Simulation summary

C [Fd-3m], interstitial Mo, neutral, 1e20 defects/cm³ by r2SCAN + T-matrix and Boltzmann transport (remark: this method missed its lab check) → lattice thermal conductivity at 300 K with a boundary scattering length of 20 nm 56.3 W/m·K, lattice thermal conductivity at 300 K with a boundary scattering length of 100 nm 134 W/m·K, lattice thermal conductivity at 300 K with a boundary scattering length of 1000 nm 225 W/m·K
4H-silicon carbide, Al(C) defect, 4H structure, defect on C_h with net charge +1 and 2 unpaired electrons, carrier scattering not included, mean over crystal directions by PBEsol (partly with r2SCAN force constants) + T-matrix and Boltzmann transport (remark: the same calculation in r2SCAN missed its lab check on dopants that give free carriers; the defect's scattering is probably a little low; leaves out scattering by the defect's spin or reorientation; from a small supercell, whose images affect the defect strongly; sensitive to a small gap between the defect's levels) → κ_ph (T = 300 K, n_def = 1 × 10¹⁷ cm⁻³) 421 W/m·K, phonon heat conductivity for 1 × 10¹⁸ defects per cubic centimetre at 300 K 391 W/m·K, κ_ph (T = 300 K, n_def = 1 × 10¹⁹ cm⁻³) 286 W/m·K, lattice heat conductivity for 1 × 10²⁰ defects per cubic centimetre at 300 K 139 W/m·K
gallium(III) nitride, Ni(Ga) defect, neutral charge state, spin moment 3 μ_B, defect density 1×10²⁰ cm⁻³, orientationally averaged by HSE06 (partly with r2SCAN force constants) + T-matrix and Boltzmann transport (remark: the same calculation in r2SCAN missed its lab check; leaves out scattering by the defect's spin or reorientation) → lattice thermal conductivity at 300 K with a boundary scattering length of 20 nm 20.8 W/m·K, lattice thermal conductivity at 300 K with a boundary scattering length of 100 nm 57.6 W/m·K, lattice thermal conductivity at 300 K with a boundary scattering length of 1000 nm 133 W/m·K
alpha-beryllia, Sb(Be) defect, q = +1, defect density 1×10²⁰ cm⁻³, without phonon-carrier scattering, orientational average by HSE06 (partly with r2SCAN force constants) + T-matrix and Boltzmann transport (remark: the same calculation in r2SCAN missed its lab check on dopants that give free carriers; the defect's scattering is probably a little low) → κ_L (300 K, defect IFC perturbation only) 124 W/m·K